DFT results

When GaMgTeIBr (R3m) is calculated with r²SCAN+rVV10, the net magnetization is 0.00 Bohr magnetons per atom.

When CdBaSiS$_{4}$ (Ama2) is calculated with PBEsol, the e$_{33}$,max is 0.21 C/m², the maximum longitudinal piezoelectric strain coefficient is 4.5 pC/N, the maximum longitudinal piezoelectric voltage coefficient is 57.7 mV m/N, the maximum shear piezoelectric coefficient is 9.0 pC/N, the d$_{h}$ is 4.2 pC/N and the max. k_t² is 0.9 %.

We ran r2SCAN on Ge$_{3}$N$_{4}$ (germanium nitride) (I$\bar{4}$3d) and found that its volume per atom is 11.3 Å^3/atom.

When Na$_{3}$HTe (Pm$\bar{3}$m) is calculated with r2SCAN, the shear modulus G is 20 GPa and the elastic modulus is 48 GPa.